Computed values

formula; case; method; remark; result
near-interfacial V_O in an amorphous ZrO2/SiO2 bilayer, both layers amorphous; z = 5.7 Å into a-ZrO2 (z = 0 at interface 2), bonding neighbors: 3 Zr; r2SCAN; "one site in one model; the same calculation in HSE06 missed its lab check"; defect level (+1/0) above E_V of a-ZrO2 2.85 eV
an O vacancy near the interface of amorphous ZrO2 on amorphous Al2O3; 2.0 Å into the amorphous ZrO2 from interface 1, at a site bonded to 3 Zr; r2SCAN; "one site in one model; the glass itself may hold the carrier; the defect moves or rebonds away from this site; not converged with the cell's size; a lower structure may be missing; the same calculation in HSE06 missed its lab check"; defect level (+2/0) above E_V of a-ZrO2 3.51 eV